First-principles data

Crystal	Symmetry	Case	Method	Remark	Result
YScAl2O6	R3	-	DFT (LDA)	-	energy of mixing from ScAlO3 and YAlO3 in the R32 structure -23.19 meV/atom
TiMo	P2_1/m	(0 0 1) surface, 20.2 Å thick film	DFT-PBE	-	work function 3.41 eV
BaSrHfSnO6	P2/m	-	DFT-r2SCAN	-	volume 13.9 Å³/atom
fcc copper	-	(1 1 0) surface, 19.3 Å thick film	DFT-PBE	-	density of states within about 0.2 eV of the Fermi level 0.325 states/eV per atom
Fe2CoPt2Ni3	C2/m	-	DFT-r2SCAN	-	density of states within about 0.4 eV of the Fermi level 0.544 states/eV per atom; spin polarisation near the Fermi level -49.94 %; largest spin moment on one atom 3.302 μB
InGa4AlP6	P1	neutral Ga vacancy (site 3 of 4), 24-atom cell	DFT-PBE	doubtful	net spin moment of the cell 0.185 μB; largest spin moment on one atom 0.068 μB
Ti6VW3Si6	P312	-	PET-MAD-S 1.6 (machine-learned potential)	-	shear modulus (Hill average) 104.3 GPa; Young's modulus (Hill average) 260.7 GPa; highest zone-centre vibration of the computed cell 445.7 cm⁻¹; energy of mixing from Ti3V2Si3 and Ti3W2Si3 in the P63/mcm structure -6.393 meV/atom; Poisson's ratio (Hill average) 0.250; longitudinal speed of sound in a polycrystal 6.509 km/s
Pb3ZrTi2O9	P4mm	Bi_Pb center (site 3 of 3), on 1 of 6 sublattice sites	vdW-DF-cx	doubtful	net spin moment of the cell 0.153 μB; largest spin moment on one atom 0.083 μB
Sc5InN6	C2/m	(1 0 0) surface, 6.8 Å thick film	DFT-HSE06	-	ionization energy 4.29 eV
MgSn2O3	P2_1/m	-	DFT-PBE	-	volume 18.8 Å³/atom
PdNiGe2	Pmc2_1	-	DFT-r2SCAN	-	calculated band gap 0.00 eV
Mg4SSe3	Pm	neutral Mg vacancy (site 4 of 4), 32-atom cell, from the pure elements	MACE-MPA-0 (machine-learned potential)	-	defect formation energy 3.92 eV